First-principles data

crystal	case	functional	remark	result
amorphous Al2O3 with 7.2 OH per nm²	reaction FC6H4NH2 → C6H5FN* + H* (by N-H scission), 1.11 nm² cell	r2SCAN+rVV10	one patch of a glass that a learned potential made; the slab has a lower form	net Bader charge of the reacting O atom at the TS -1.59 e; net Bader charge of the reacting Al atom at the TS 2.58 e; net Bader charge of the reacting N atom at the TS -1.42 e; net Bader charge of the reacting H atom at the TS 0.57 e
hydroxylated m-ZrO$_2$($\bar{1}$11), bridging OH coverage 4.5 nm⁻²	reaction Ru(tmm)(CO)3 → Ru(tmm)(CO)2* + CO (Ru(tmm)(CO)3 = tricarbonyl(trimethylenemethane)ruthenium) at a full inhibitor layer of (dimethylamino)trimethylsilane (bound by SiMe3(NMe2) + H* → SiC3H9* + C2H7N; 3.0 per nm²), less one molecule per cell,, 1.33 nm² cell	r2SCAN+rVV10	an unconfirmed saddle	net Bader charge of the reacting O atom at the TS -1.25 e; net Bader charge of the reacting Ru atom at the TS 0.86 e; net Bader charge of the reacting C atom at the TS 1.15 e
OH-terminated amorphous SiO$_2$ (4.1 OH nm⁻²)	reaction O-H* + HfCpCl3 → O-HfCl3* + CpH (HfCpCl3 = trichloro(cyclopentadienyl)hafnium) at a full inhibitor layer of (dimethylamino)trimethylsilane (bound by SiMe3(NMe2) + H* → SiC3H9* + C2H7N; 2.8 per nm²), 1.45 nm² cell	r2SCAN+rVV10	one patch of a glass that a learned potential made; the slab has a lower form	net Bader charge of the reacting O atom at the TS -1.46 e; net Bader charge of the reacting H atom at the TS 0.35 e; net Bader charge of the reacting Hf atom at the TS 2.45 e; net Bader charge of the reacting C atom at the TS -0.28 e
bare Pt(111) surface	reaction [C5H7O2]* + Ru(tmm)(CO)3 → [C5H7O2]Ru(tmm)(CO)2* + CO (Ru(tmm)(CO)3 = tricarbonyl(trimethylenemethane)ruthenium) at a full inhibitor layer of acetylacetone (enol) (bound by Hacac → C5H7O2* + ½ H2; 2.4 per nm²), 1.67 nm² cell	r2SCAN+rVV10	an unconfirmed saddle	net Bader charge of the reacting O atom at the TS -1.21 e; net Bader charge of the reacting Ru atom at the TS 0.88 e; net Bader charge of the reacting C atom at the TS 1.13 e
OH-terminated amorphous HfO$_2$ (6.7 OH nm⁻²)	reaction O-H* + HfCl4 → O-HfCl3* + HCl at a full inhibitor layer of ethanol (bound by EtOH + OH* → C2H5O* + H2O; 5.9 per nm²), 1.19 nm² cell	r2SCAN+rVV10	one patch of a glass that a learned potential made	net Bader charge of the reacting O atom at the TS -1.33 e; net Bader charge of the reacting H atom at the TS 0.47 e; net Bader charge of the reacting Hf atom at the TS 2.58 e; net Bader charge of the reacting Cl atom at the TS -0.59 e
bare Ru(0001) surface	reaction [C5H6O2]H* + Hf(MeCp)2Me(OMe) → [C5H6O2]Hf(MeCp)2(OMe)* + CH4 (Hf(MeCp)2Me(OMe) = methoxo(methyl)bis(methylcyclopentadienyl)hafnium) at a full inhibitor layer of acetylacetone (enol) (bound by Hacac → C5H7O2* + ½ H2; 2.5 per nm²), 1.57 nm² cell	r2SCAN+rVV10	-	net Bader charge of the reacting O atom at the TS -1.24 e; net Bader charge of the reacting H atom at the TS 0.49 e; net Bader charge of the reacting Hf atom at the TS 2.30 e; net Bader charge of the reacting C atom at the TS -0.56 e
native copper oxide modeled as Cu$_2$O(100) with 5.6 bridging OH nm⁻²	reaction O-H* + Ru(tmm)(CO)3 → O-Ru(CO)3(tmm·H)* (Ru(tmm)(CO)3 = tricarbonyl(trimethylenemethane)ruthenium) at a full inhibitor layer of acetylacetone (enol) (bound by Hacac + OH* → C5H7O2* + H2O; 2.8 per nm²), less one molecule per cell,, 1.43 nm² cell	r2SCAN+rVV10	-	net Bader charge of the reacting O atom at the TS -1.14 e; net Bader charge of the reacting H atom at the TS 0.45 e; net Bader charge of the reacting Ru atom at the TS 1.03 e; net Bader charge of the reacting C atom at the TS -0.20 e
GaAs(110) with full OH coverage of the surface Ga sites and full H coverage of the surface As sites (one per site)	reaction O-H* + Hf(NMe2)4 → O-Hf(NMe2)3* + HNMe2 (first ligand exchange), 1.35 nm² cell	r2SCAN+rVV10	-	net Bader charge of the reacting O atom at the saddle point -1.32 e; net Bader charge of the reacting H atom at the saddle point 0.59 e; net Bader charge of the reacting Hf atom at the saddle point 2.45 e; net Bader charge of the reacting N atom at the saddle point -1.24 e
non-crystalline Si$_3$N$_4$ with 4.3 surface NH$_2$ and 4.3 surface NH per square nanometer	reaction [C2H3O2]* + Mo(cht)(CO)3 → [C2H3O2]Mo(cht)(CO)2* + CO (Mo(cht)(CO)3 = tricarbonyl(cycloheptatriene)molybdenum) at a full inhibitor layer of acetic acid (bound by AcOH + NH2* → C2H3O2* + NH3; 4.3 per nm²), less one molecule per cell,, 1.16 nm² cell	r2SCAN+rVV10	an unconfirmed saddle; one patch of a glass that a learned potential made; the slab has a lower form	net Bader charge of the reacting O atom at the TS -1.26 e; net Bader charge of the reacting Mo atom at the TS 1.40 e; net Bader charge of the reacting C atom at the TS 1.07 e
amorphous InGaZnO4 with 6.9 OH per nm²	reaction O-H* + HfCl4 → O-HfCl3* + HCl (first ligand exchange), 1.16 nm² cell	r2SCAN+rVV10	one patch of a glass that a learned potential made	net Bader charge of the reacting O atom at the saddle point -1.27 e; net Bader charge of the reacting H atom at the saddle point 0.50 e; net Bader charge of the reacting Hf atom at the saddle point 2.56 e; net Bader charge of the reacting Cl atom at the saddle point -0.60 e
amorphous Ta2O5 with 4.7 OH per nm²	reaction Mo(cht)(CO)3 → Mo(cht)(CO)2* + CO (Mo(cht)(CO)3 = tricarbonyl(cycloheptatriene)molybdenum), 1.27 nm² cell	r2SCAN+rVV10	one patch of a glass that a learned potential made; other bonds change too; the slab has a lower form	net Bader charge of the reacting O atom at the TS -1.25 e; net Bader charge of the reacting Mo atom at the TS 1.50 e; net Bader charge of the reacting C atom at the TS 1.08 e